DFT results

According to PET-OMat-S (machine-learned potential), SrPdAu4 in P-6m2 has a shear modulus (Hill average) of 31.72 GPa, a Young's modulus (Hill average) of 85.59 GPa, an elastic constant C11 of 129.3 GPa, an elastic constant C12 of 68.25 GPa, an elastic constant C13 of 74.05 GPa and an elastic constant C33 of 167.7 GPa. According to PET-OMat-S (machine-learned potential), Al₃Co₂ in P3̄m1 has a shear modulus (Hill average) of 74.89 GPa, a Young's modulus (Hill average) of 189.9 GPa, an elastic constant C11 of 232.5 GPa, an elastic constant C12 of 94.41 GPa, an elastic constant C13 of 74.96 GPa and an elastic constant C33 of 272.3 GPa.